DFT results

* Sr2Zn2Sb2O [P63/mmc]: DFT-r2SCAN calculated bandgap 0.92 eV
* ClEuO3Ti [C2/m]: r2SCAN and HSE06 frequency of the strongest IR mode 326 cm⁻¹, highest infrared intensity among the vibrational modes 1272 km/mol, sum of IR intensities 7046 km/mol, frequency of the highest polar LO mode 796 cm⁻¹
* Ba-Ca-Au-Bi compound BaCaAuBi [F-43m]: r2SCAN and r2SCAN+rVV10 max. EO coefficient rij 2.15 pm/V, largest product of the cubed refractive index and the Pockels coefficient 226 pm/V, maximum n³r/ε with ε along the applied field 6.22 pm/V, refr. index 4.72
* BBa2FN2 [Pnma], negative charge carriers (e⁻): HSE06 + SOC S (900 K, doping 1e+18 cm⁻³) -716 μV K⁻¹, S (900 K, doping 1e+19 cm⁻³) -518 μV K⁻¹, S (900 K, doping 1e+20 cm⁻³) -323 μV K⁻¹, S (900 K, doping 1e+21 cm⁻³) -142 μV K⁻¹